Calculated properties

## cubic CsTlCl3 [Fm-3m], +3% uniaxial strain along [111], other dimensions held
DFT-LDA results
hole mass (harmonic mean over directions): 0.520 m_e
energy relative to the unstrained cell: 1.812 meV/atom
uniaxial stress, positive in tension: 0.624 GPa

## orthorhombic SnWO$_5$ [Pmn2$_1$, no. 31], -2.4% uniaxial deformation along [001]
DFT (PBEsol) results
mean electron mass: 0.69 electron masses

## cubic MnFe$_3$ [Pm$\bar{3}$m, no. 221], (001) in-plane biaxial strain of +1%
DFT (PBEsol) results
remark: doubtful
volume: 10 Å³ per atom

## cubic CsTlF$_3$ [Fm$\bar{3}$m, no. 225], (001) in-plane biaxial strain of -1%
DFT-LDA results
volume: 20 Å³ per atom

## hafnium nitride bromide, 2D slab, +2% equibiaxial in-plane strain
PBE0@PBE results
calculated smallest direct gap: 3.781 eV

## trigonal PbSiP$_2$ [P3m1, no. 156]
DFT (PBE) results
remark: doubtful: the gap is so narrow that the bands may be inverted
mean electron mass: 0.34 electron masses

## cubic MnZn$_3$ [Pm$\bar{3}$m, no. 221]
DFT (PBEsol) results
remark: not the ground state
bulk modulus: 103 GPa

## rhombohedral Br3Cl3K2Ru [R3m]
DFT (PBE) results
lattice constant a: 7.269 Å
lattice constant c: 17.65 Å
density: 3.240 g/cm³
mean distance to the nearest neighbour: 2.674 Å
shortest distance from K to its first shell of neighbours: 3.571 Å
longest distance from K to its first shell of neighbours: 3.665 Å